First-principles data

1. TlAgSe2 in P-31m: MS2 calculated bandgap 0.0 eV; vs expt.: TlAgSe2 (phase not stated): band gap 0.72 eV